melilite-type Ba2ZnGe2OS6 / DFT (r2SCAN) / rate of change of the top mode's frequency with pressure: 4.0 cm-1/GPa / mode Grüneisen parameter γ of the highest optical phonon: 0.27 / min. Grüneisen γ (modes ≥ 50 cm-1): 0.27 / elastic bulk modulus: 46 GPa
C15 CaPd2 (No. 227) / DFT (r2SCAN) / rate of change of the top mode's frequency with pressure: 5.8 cm-1/GPa / mode Grüneisen parameter γ of the highest optical phonon: 2.39 / min. Grüneisen γ (modes ≥ 50 cm-1): -0.1 / elastic bulk modulus: 104 GPa
bixbyite Dy2O3 / DFT (r2SCAN) / rate of change of the top mode's frequency with pressure: 5.3 cm-1/GPa / mode Grüneisen parameter γ of the highest optical phonon: 1.39 / min. Grüneisen γ (modes ≥ 50 cm-1): -0.9 / elastic bulk modulus: 156 GPa [experiment: bulk modulus = 150 GPa (293 K)]
VTe2 (No. 12) / r²SCAN+rVV10 / rate of change of the top mode's frequency with pressure: 5.8 cm-1/GPa / mode Grüneisen parameter γ of the highest optical phonon: 0.73 / min. Grüneisen γ (modes ≥ 50 cm-1): 0.4 / elastic bulk modulus: 35 GPa
φ-AgIn2 (No. 140) / DFT (r2SCAN) / rate of change of the top mode's frequency with pressure: 7.1 cm-1/GPa / mode Grüneisen parameter γ of the highest optical phonon: 2.58 / min. Grüneisen γ (modes ≥ 50 cm-1): 2.2 / elastic bulk modulus: 62 GPa
Ba3Si6O9N4 (No. 143) / DFT (r2SCAN) / rate of change of the top mode's frequency with pressure: 6.4 cm-1/GPa / mode Grüneisen parameter γ of the highest optical phonon: 0.55 / min. Grüneisen γ (modes ≥ 50 cm-1): 0.18 / elastic bulk modulus: 90 GPa
BaRu4Sb12 (No. 204) / DFT (r2SCAN) / rate of change of the top mode's frequency with pressure: 5.1 cm-1/GPa / mode Grüneisen parameter γ of the highest optical phonon: 2.31 / min. Grüneisen γ (modes ≥ 50 cm-1): 0.0 / elastic bulk modulus: 100 GPa
NbNiP (No. 62) / DFT (r2SCAN) / rate of change of the top mode's frequency with pressure: 2.7 cm-1/GPa / mode Grüneisen parameter γ of the highest optical phonon: 1.54 / min. Grüneisen γ (modes ≥ 50 cm-1): 1.3 / elastic bulk modulus: 233 GPa